Computed values

Crystal, Symmetry, Method, Formation energy from the elements [eV/atom], expt.
Pd(BF4)F, "P4/n, #85", r2SCAN, -2.33, -
CuIrF6, "P-1, #2", r2SCAN, -1.73, -
RbPrS2, "R-3m, #166", r²SCAN+rVV10, -2.12, -
In3Te2Se, "I4/mmm, #139", r²SCAN+rVV10, -0.43, -
ScGa2AlO6, "C2/c, #15", r2SCAN, -2.80, -
Ag3CrF6, "R-3c, #167", r²SCAN+U, -1.92, -
ZnS, "P3m1, #156", r2SCAN, -0.98, "ZnS (F-43m): formation enthalpy = -205.98 kJ/mol (298 K, more stable of two crystalline forms)"
K2UTe3, C2/m, r²SCAN+rVV10, -1.23, -
LiScS2, "R-3m, #166", r2SCAN, -2.02, -
NiMnO2F2, P2/c, r²SCAN+U, -2.03, -
YMnS3, Pnma, r2SCAN, -1.65, -
ordered Mg0.25Cd0.75Te, "Amm2, #38", r²SCAN+rVV10, -0.64, -